{"formula": "LiInTe2", "sg": "Pna21, orthorhombic", "experiment": "LiInTe2 (tetragonal, I-42d): density 4.87 g/cm³", "xc": "r²SCAN+rVV10", "ρ [g/cc]": 4.77, "energy relative to competing phases [meV atom⁻¹]": -28, "atomization energy per atom [eV/atom]": 3.06}
{"formula": "CoAl3O6", "sg": "R3", "case": "temperature: 300, grain: 20", "xc": "DFT (r2SCAN)", "r2SCAN BTE lattice thermal conductivity along c at room temperature [W/m·K]": 37.86}
{"formula": "Tc5Si3", "sg": "P4/mmm, tetragonal", "case": "spin-orbit: if heavy", "xc": "anisotropic Eliashberg theory in r²SCAN", "T_c (anisotropic Eliashberg, r2SCAN, any SOC correction included) [K]": 4.4}
{"formula": "Ti3Mo4C7 (01-12) surface", "sg": "R-3m, rhombohedral", "xc": "DFT (r2SCAN)", "work function φ [eV]": 4.13}
{"formula": "Rb2ErGaF6", "sg": "Fm-3m, cubic", "xc": "hybrid DFT (HSE06)", "remark": "4f levels left out", "theoretical smallest direct band-gap energy E_g,dir [eV]": 5.12}
{"formula": "LaCoSb2", "sg": "P4/nmm, tetragonal", "xc": "DFT (LDA)", "average volume per atom [Å³ per atom]": 22.9}
{"formula": "KBaCu2Sb2", "sg": "P-3m1, trigonal", "case": "spin-orbit: if heavy", "xc": "the Boltzmann equation for a metal (on r²SCAN's electron-phonon coupling, with PBEsol's spin-orbit correction)", "resistivity due to phonon scattering at room temperature, calculated with the r2SCAN functional and any correction for spin-orbit interaction [μΩ·cm]": 21.75, "smallest principal value of the phonon-limited resistivity tensor at room temperature [μΩ·cm]": 14.50, "maximum-to-minimum directional resistivity ratio": 1614.03, "r2SCAN electron mean free path at room temperature, including any spin-orbit correction [nm]": 17.8, "electron Drude lifetime τ_D at room temperature from r2SCAN, with spin–orbit correction if any [fs]": 21.5, "300 K resistivity of 8-nm-wide square nanowires from r2SCAN, corrected for spin-orbit interaction where applicable [μΩ·cm]": 27.5}
{"formula": "ZrWRe2N6", "sg": "Cmcm", "xc": "DFT (r2SCAN)", "ρ [g/cc]": 10.62, "energy relative to competing phases [meV atom⁻¹]": -121, "atomization energy per atom [eV/atom]": 6.47}
{"formula": "Ti6O", "sg": "P-31c, trigonal", "xc": "DFT (r2SCAN)", "E_f [eV/atom]": -0.89}
{"formula": "Tl2AgAuGe2Te6", "sg": "C2/c, monoclinic", "xc": "hybrid DFT (HSE06)", "theoretical E_g [eV]": 0.86}
{"formula": "ZnAs2", "sg": "P41212", "case": "(112) surface", "xc": "r²SCAN+rVV10", "E_surf [J m-2]": 0.79}
{"formula": "CsTlCu2O2", "sg": "Pmmn, orthorhombic", "case": "temperature: 300", "xc": "hybrid DFT (HSE06)", "HSE06 lattice thermal conductivity κ_lat in the c direction at room temperature from the phonon Boltzmann equation [W/m·K]": 0.30}